First-principles data

[r2SCAN] W₅MoN₆ (P3m1), +2% biaxial strain parallel to (0001): density of states within about 0.4 eV of the Fermi level = 0.676 states/eV per atom, energy relative to the unstrained cell = 12.23 meV/atom, mean in-plane stress, positive in tension = 8.009 GPa
[r²SCAN+D3(BJ)] 4H-SnS₂, at 8 GPa: volume = 20 Å³ per atom
[HSE06] Ni₁₂AlSb₃ (P4/mmm), constrained to the Ni₁₂AlAs₃ lattice: density of states within about 0.4 eV of the Fermi level = 0.344 states/eV per atom
[GFN1-xTB (tight binding)] Ag₈Sn (I4/mmm): shear modulus (Hill average) = 28.21 GPa, Young's modulus (Hill average) = 78.82 GPa, elastic constant C11 = 174.7 GPa, elastic constant C12 = 95.66 GPa, elastic constant C13 = 113.2 GPa, elastic constant C33 = 154.2 GPa
[WC] Y₃Pt₄As₄ (Immm): density of states within about 0.4 eV of the Fermi level = 0.383 states/eV per atom
[r2SCAN] TaCo (Pm3̄m), -3% biaxial strain parallel to (001) (remark: not the ground state): net magnetic moment = 0.9 μB per atom
[HSE06] MoWN₂ (P6̄m2): density of states within about 0.4 eV of the Fermi level = 0.437 states/eV per atom
[optB88-vdW] Au₄In₃Sn₃Sb₂ (R3m): density of states within about 0.4 eV of the Fermi level = 0.433 states/eV per atom